Computed values

HSE06+D3 run on orthorhombic Cd1 Hg2 S1 Se2 (Cmc2_1) finished: calculated E_gap = 0.67 eV
an optimally tuned hybrid with spin-orbit coupling run on triclinic Cu1 Mg23 Mo7 N32 Re1 (P1) finished: calculated E_gap = 2.74 eV
r2SCAN+rVV10 run on orthorhombic ordered LiNi2Ge0.5Si0.5 (Pmmn) finished: calculated E_gap = 0.00 eV
HSE06 run on monoclinic Bi6 Cl7 Nb1 O8 (P2_1/m) finished: calculated E_gap = 2.56 eV
HSE06 run on cubic barium aluminum tantalate (Ba2AlTaO6) (Fm-3m) finished: calculated E_gap = 5.19 eV
r²SCAN run on Hf2Pt3In2 (I4/mmm) finished: calculated E_gap = 0.00 eV
PBE0 run on monoclinic Al6 Mg1 O16 Sc4 (C2/m) finished: calculated E_gap = 6.89 eV
HSE06 run on BaB2Se6 (Cmce) finished: calculated E_gap = 2.63 eV
r²SCAN run on tetragonal Ge2 Mn7 Si1 (I4/mmm) finished: calculated E_gap = 0.00 eV
HSE06 run on monoclinic Cu1 Ga3 Ir2 (C2) finished: calculated E_gap = 0.00 eV
evGW0 run on monoclinic As1 Ba2 F1 (P2_1/c) finished: calculated E_gap = 2.51 eV
HSEsol run on tetragonal Ag15 Cd8 Cu1 Ge8 Se32 (P-4) finished: calculated E_gap = 0.83 eV
r2SCAN+rVV10 run on tetragonal Hf1 In2 Si1 Te1 (P4/nmm) finished: calculated E_gap = 0.00 eV
HSE06 run on trigonal La2 O1 Sn1 (P3_121) finished: calculated E_gap = 0.16 eV
HSE06 run on tetragonal Ge1 Li2 Mg1 Se4 (I-42m) finished: calculated E_gap = 2.72 eV
HSE06 run on InAs3O9 (P-6c2) finished: calculated E_gap = 4.53 eV
HSE06 run on orthorhombic Hf2 N2 Te1 (Immm) finished: calculated E_gap = 1.54 eV
r²SCAN run on triclinic Na7 Nb2 O9 (P-1) finished: calculated E_gap = 1.22 eV
HSE06 run on Sb4TeSe5 (P21/c) finished: calculated E_gap = 1.31 eV
r²SCAN run on Rh2TaIn (I4/mmm) finished: calculated E_gap = 0.00 eV
r²SCAN run on CoNi3 (Cmmm) finished: calculated E_gap = 0.00 eV
r2SCANh run on monoclinic N24 P7 Sb1 Zn16 (Pm) finished: calculated E_gap = 3.41 eV
an optimally tuned hybrid with spin-orbit coupling run on In2TeSe4 (I4/m) finished: calculated E_gap = 2.08 eV
HSEsol run on triclinic Au1 Ba24 In16 P31 (P1) finished: calculated E_gap = 1.11 eV
r²SCAN run on TaMoO4 (I41md) finished: calculated E_gap = 0.62 eV
r²SCAN run on Cs2ZnHf5N8 (P2/m) finished: calculated E_gap = 1.36 eV
r2SCAN+rVV10 run on monoclinic Sb1 Se2 Ta2 (P2_1/m) finished: calculated E_gap = 0.00 eV
HSE06 run on Ba6Ca2HgSe3O18 (Immm) finished: calculated E_gap = 2.62 eV
HSE06 run on monoclinic CmTi2O6 (C2/m) finished: calculated E_gap = 1.48 eV
PBEsol run on tetragonal C1 Mo3 (P4/nmm) finished: calculated E_gap = 0.00 eV
HSE06 run on trigonal F24 Ga4 Li6 Pb1 Zn1 (P312) finished: calculated E_gap = 5.54 eV
r²SCAN run on orthorhombic Co1 S1 Te1 (Pca2_1) finished: calculated E_gap = 0.00 eV